## free-standing (101) slab of tetragonal (P42/nmc) Hf0.5Zr0.5O2 with 5 cation layers, indexing cell: 3.6 × 3.6 × 5.2 Å, cation order: alternating Hf/Zr planes, H2O coverage: 3 per 45 Å² cell on each face
r2SCAN+rVV10 results
remark: this method missed its lab check; it may have no barrier to the lower form; only metastable
surface formation energy (mean of both faces, relative to the crystal and free H2O at 0 K): 0.04 J m-2